DFT results

With r²SCAN+rVV10, we obtain for the reaction HfCp(NMe2)3 → C11H22HfN3* + H* (by C-H scission; HfCp(NMe2)3 = (cyclopentadienyl)tris(dimethylamido)hafnium) at a full inhibitor layer of diethyl sulfide (bound by Et2S → C4H9S* + ½ H2; 2.7 per nm²), less one molecule per cell, on clean copper (111) surface (1.48 nm² surface unit cell) (remark: an unconfirmed saddle) a Bader net atomic charge of the reacting Cu at the saddle point of 0.06 e, a Bader net atomic charge of the reacting C at the saddle point of 0.58 e and a Bader net atomic charge of the reacting H at the saddle point of -0.27 e.